Simulation summary

At the DFT-r2SCAN level, BaAu2SnGe in P4/nmm shows a nearest-neighbour Au–Ge distance of 2.59 Å, a nearest-neighbour Au–Sn distance of 2.86 Å and a nearest-neighbour Ba–Au distance of 3.50 Å. According to r2SCAN+U, CaCuO₂ in Cmcm has a nearest-neighbour Cu–O distance of 1.91 Å and a nearest-neighbour Ca–O distance of 2.29 Å. At the DFT-r2SCAN level, KCaAsO4 in Cmcm shows an energy above the ground-state hull of 8 meV per atom, a cohesion energy of 4.73 eV per atom and a mass density of 3.45 g/cm3. At the DFT-HSE06 level, TaMoS₄ in Cm shows a calculated E_g of 0.61 eV.